Cu2Sc2Ge4O13 (space group P21/m); r²SCAN and HSE06; static k value: 8.3